r²SCAN+rVV10 gives a film of V$_2$AlC (0001) [P6$_3$/mmc] on Sb$_2$Te (0001) [P$\bar{3}$m1] an ideal work of separation (W$_{sep}$) of 2.01 J/m2, a shortest distance across the interface of 2.54 Å and a contact potential difference of 0.567 eV.
r²SCAN+rVV10 predicts that Fm-3m CaS(100) on P4/nmm ThOS(001) has an ideal work of separation (W$_{sep}$) of 1.01 J/m2, a shortest distance across the interface of 2.70 Å and an interface dipole of -1.29 eV.
r²SCAN+rVV10 predicts that a film of AlInAs$_2$ (001) [P$\bar{4}$m2] [zincblende (100)] on NaBr (100) [Fm$\bar{3}$m] has an ideal work of separation (W$_{sep}$) of 0.482 J/m2, a shortest distance across the interface of 3.02 Å and an interface dipole of 0.797 eV.
r²SCAN+rVV10 gives a film of GeSe (100) [Pnma] on Ba$_4$Ta$_2$O$_9$ (0001) [P6$_3$/m] an ideal work of separation (W$_{sep}$) of 0.229 J/m2, a shortest distance across the interface of 3.31 Å and an interface dipole of 0.553 eV.
r²SCAN+rVV10 predicts that a film of ScAs (100) [Fm$\bar{3}$m] on HfSiO$_4$ (101) [I4$_1$/amd] (remark: this method failed a lab check: work of separation) has an ideal work of separation (W$_{sep}$) of 1.05 J/m2.
r²SCAN+rVV10 predicts that a film of KI (110) [Fm$\bar{3}$m] on MgPdF$_6$ (01$\bar{1}$2) [R$\bar{3}$] has an ideal work of separation (W$_{sep}$) of 0.432 J/m2, a shortest distance across the interface of 2.65 Å and an interface dipole of -1.80 eV.
r²SCAN+rVV10 gives Pnma Ca2Sn(100) on R-3m SrZrN2(10-14) an ideal work of separation (W$_{sep}$) of 0.880 J/m2, a shortest distance across the interface of 2.34 Å and an interface dipole of 0.668 eV.
r²SCAN+rVV10 predicts that P63/mmc Sr(10-11) on P-4m2 AlInP2(100) [zincblende (110)] (remark: this method failed a lab check: work of separation) has an ideal work of separation (W$_{sep}$) of 1.58 J/m2.